Simulation summary

formula  system  functional  remark  G_rel of the reactant complex (RC) at 25 °C, with the infinitely separated reactants set to zero [kJ/mol]  free-energy barrier from the separated reactants at 25 °C for forming Ge–F and breaking Ge–Si with 3 H transfers [kJ/mol]  ΔG of the product complex vs. separated reactants (25 °C) [kJ/mol]
reaction of HF with GeH(GeH3)(SiH3)–SiH3 (model compound for SiGe) that cleaves the Ge–Si linkage in aqueous solution  3 further explicit waters, etchant at 1 mol/L, direct path with no adduct  LC-ωPBE-D3(BJ)/SMD//B3LYP-D4  this method missed its lab check  27.6  185.9  38.4